{"compound": "hydroxylated α-cristobalite SiO₂(101) (single silanols, 4.9 OH/nm²)", "system": "C atom (in C8H21HfN2O2; bonded to 2 H, O and C; one of 2 alike) of the adsorbed product of the step O-Hf(NEtMe)3* + glycol → O-Hf(NEtMe)2(OCH2CH2OH)* + HNEtMe (earlier: Hf(NEtMe)4 binds at O-H and loses NEtMe as HNEtMe), adsorption density 0.61 nm⁻²", "method": "r2SCAN+rVV10", "remark": "the product may have lower forms", "carbon–hydrogen bond length [Å]": 1.10, "carbon–oxygen bond length [Å]": 1.39, "interatomic distance between bonded C atoms [Å]": 1.51, "height h above the top non-H atom of the adsorbate-free slab [Å]": 3.1}
{"compound": "hydroxylated α-Al₂O₃ (0001) facet with bridge-bonded OH at a surface concentration of 15.3/nm²", "system": "C atom (in C8H11O2Si; bonded to H and 2 C; one of 5 alike) of the adsorbed product of the step O-H* + SiPh(OMe)3 → O-SiPh(OMe)2* + MeOH, adsorption density 0.73 nm⁻²", "method": "r2SCAN+rVV10", "remark": "the product may have lower forms", "carbon–hydrogen bond length [Å]": 1.09, "shortest C-C bond distance [Å]": 1.39, "maximum bond distance r_max(C–C) [Å]": 1.40, "height h above the top non-H atom of the adsorbate-free slab [Å]": 2.9}
{"compound": "Si(100)-p(2×2) (clean, buckled dimers)", "system": "C atom (bonded to 2 H and O, and to Si of the surface) of intact adsorbed HCHO, adsorption density 0.85 nm⁻²", "method": "r2SCAN+rVV10", "carbon–hydrogen bond length [Å]": 1.09, "carbon–oxygen bond length [Å]": 1.46, "adsorbate–surface C–Si bond length [Å]": 1.96, "height h above the top non-H atom of the adsorbate-free slab [Å]": 1.5}
{"compound": "(2×2)-O/Ru(0001) (0.25 ML, hcp hollow)", "system": "C atom (bonded to H and 2 C) of intact adsorbed acetylacetone (enol), adsorption density 0.99 nm⁻²", "method": "r2SCAN+rVV10", "carbon–hydrogen bond length [Å]": 1.08, "shortest C-C bond distance [Å]": 1.37, "maximum bond distance r_max(C–C) [Å]": 1.42, "height h above the top non-H atom of the adsorbate-free slab [Å]": 3.2}
{"compound": "pristine Mo(110)", "system": "C atom (bonded to H and 2 C, and to Mo of the surface; C-C 1.43 to 1.46 Å, C-surface Mo 2.25 Å; one of 2 alike) of intact adsorbed benzotriazole, adsorption density 0.89 nm⁻²", "method": "r2SCAN+rVV10", "carbon–hydrogen bond length [Å]": 1.08, "height h above the top non-H atom of the adsorbate-free slab [Å]": 2.3}